## CsNa2F3 [Immm], (010) surface, 9.1 Å film
HSE12s results
conduction band minimum below the vacuum level: 0.8 eV

## SrNiCuZn [R3m], Co-for-Ni substitution (Co_Ni), 1-in-8 replacement
WC results
remark: doubtful: it includes the strain energy of another functional's geometry
substitution energy E_sub: 0.7 eV

## Ta5MoIr6 [Amm2], far pair
HSE12+SOC results
remark: doubtful: it includes the strain energy of another functional's geometry
pair interaction energy E_int (negative values indicate attraction): 0.234 eV

## ZrRu2Si2 [I4/mmm], (100) slab, film 8.1 angstroms in thickness
vdW-DF-cx results
remark: doubtful: it includes the strain energy of another functional's geometry
E_surf: 2.8 J/m²

## Ru2NiB2 [P4/mbm], neutral H interstitial defect (H_i), relative to the pure elements, supercell of 40 atoms
rev-vdW-DF2 results
remark: doubtful: it includes the strain energy of another functional's geometry
formation enthalpy: 0.7 eV

## Ir2Ni8Zn [C2/m]
HSE06 results
DOS within ~0.4 eV of E_F: 0.738 states/eV per atom

## BaCaZnS3 [Cmcm]
HISS results
theoretical largest gap near E_F: 3.628 eV
theoretical gap between the highest occupied and lowest unoccupied levels: 3.628 eV

## Hf2ZrTiS8 [P3m1], neutral vacant S site (Va_S) (site 1 of 8), 36-atom supercell
r2SCAN+D3(BJ) results
remark: doubtful: the moment doesn't fit the electron count, so bands are partly filled on this k-mesh
theoretical largest gap near E_F: 0.329 eV
theoretical gap between the highest occupied and lowest unoccupied levels: 0.000 eV